Calculated properties

compound	space group	method	result
Hg2SnCl6	C2/m	DFT (r2SCAN)	atomic volume 27.7 Å³ per atom
Ba2SrRhAl	P4/nmm, No. 129	a learned potential, which relaxed it where DFT didn't	MLIP-relaxed volume 37.63 Å³ per atom; MLIP formation energy of the MLIP-relaxed structure -0.323 eV atom⁻¹; MLIP hull distance at the MLIP-optimized geometry 133 meV per atom